Calculated properties

Crystal	Space group	System	experiment	Theory	Remark	Result
NaBrF₂	R3̄m, no. 166	-	-	PBE+SOC	-	lowest optical phonon at the zone centre (negative if imaginary) -46.80 cm⁻¹
ordered W₀.₇₅Mo₀.₂₅	R3̄m, no. 166	(0001) biaxial strain, ε = +2%	-	r2SCAN meta-GGA	-	volume 16.3 Å³/atom
Nb₂CO	P3m1, no. 156	-	-	DFT (PBE)	without LO-TO splitting	highest zone-center phonon 655 cm-1
In-Pb compound InPb	Pm3̄m, no. 221	-	-	DFT (PBE)	without LO-TO splitting	highest zone-center phonon 73 cm-1
Zn₂AsBr	P2, no. 3	(001) biaxial strain, ε = +0.8%	-	PBE+D3(BJ)	-	theoretical smallest direct gap 0.483 eV
BaCaTi2O6	P4/mmm	P4/mmm order with 33% unlike pairs	-	rigid-ion Morse (force field)	-	volume 12.1 Å³/atom
ZrN (zirconium nitride)	Fm3̄m, no. 225	using the TiN cell parameters	unstrained ZrN (NaCl type, Fm-3m): shear modulus = 159 GPa; unstrained ZrN (fcc, Fm-3m): Young's modulus = 510 GPa	SevenNet-l3i5 (machine-learned potential)	-	shear modulus (Hill average) 221.3 GPa; Young's modulus (Hill average) 601.9 GPa; elastic constant C11 1495 GPa; elastic constant C12 326.4 GPa; elastic constant C44 99.67 GPa; Poisson's ratio (Hill average) 0.360
Nd-Ga compound NdGa₃	Pm3̄m, no. 221	-	-	r2SCAN meta-GGA	-	density of states within about 0.4 eV of the Fermi level 0.764 states/eV per atom; largest spin moment on one atom 3.102 μB